Calculated properties

| Formula | Case | Functional | Remark | Equilibrium charge state over the entire bandgap of amorphous InGaZnO4 [e] |
|---|---|---|---|---|
| W_Ga point defect close to the interface of amorphous HfO2 on amorphous InGaZnO4 | 6.1 Å into the a-InGaZnO4 from interface 1 | r²SCAN | one site in one model; shallow levels aren't counted; includes a wider rearrangement of the stack | 3 |